Calculated properties

tetragonal ordered Hf₀.₅Ti₀.₅Ir₃ (space group #123) by phonons alone in PBEsol, at 300 K -> 300 K mean free path of conduction electrons 8.3 nm